DFT results

Within PBEsol on HSE06 geometries, a Si dangling bond (backed by three O) (charge +1; 1.0 Å into the amorphous SiO2 from the interface; nearest its centre are Si at 0.0 Å, O at 1.6 Å and O at 1.6 Å) in a stack of structural model 2 of SiO2 on (111)-oriented Si (remark: atoms' shifts narrowly missed their lab check; one small model of the interface) is found to have an initial-state Si 2p binding-energy shift caused by the defect (one atom 3.1 Å from the defect's centre) of 0.75 eV, an initial-state Si 2p binding-energy shift caused by the defect (one atom 3.2 Å from the defect's centre) of 0.67 eV, an initial-state Si 2p binding-energy shift caused by the defect (one atom 3.3 Å from the defect's centre) of 1.29 eV, an initial-state O 1s binding-energy shift caused by the defect (one atom 3.3 Å from the defect's centre, the lower in value of 2 sorts there) of 0.68 eV, an initial-state O 1s binding-energy shift caused by the defect (one atom 3.3 Å from the defect's centre, the higher in value of 2 sorts there) of 0.74 eV and an initial-state O 1s binding-energy shift caused by the defect (one atom 3.4 Å from the defect's centre, the lower in value of 2 sorts there) of 0.34 eV. A Si dangling bond (backed by three C) (charge -1; 0.2 Å into the 4H-SiC from the interface; nearest its centre are Si at 0.0 Å, C at 1.9 Å and C at 2.0 Å) in a stack of heterostructure of SiO2 on 4H-SiC with (1-100) substrate orientation was studied in PBEsol on HSE06 geometries (remark: atoms' shifts narrowly missed their lab check; one small model of the interface), where its initial-state Si 2p binding-energy shift caused by the defect (mean over 4 atoms 3.1 Å from the defect's centre, the higher in value of 2 sorts there) equals -0.52 eV, its initial-state Si 2p binding-energy shift caused by the defect (mean over 3 atoms 3.2 Å from the defect's centre) equals -0.56 eV, its initial-state O 1s binding-energy shift caused by the defect (one atom 3.3 Å from the defect's centre) equals -0.70 eV and its initial-state O 1s binding-energy shift caused by the defect (mean over 2 atoms 3.5 Å from the defect's centre) equals -0.48 eV.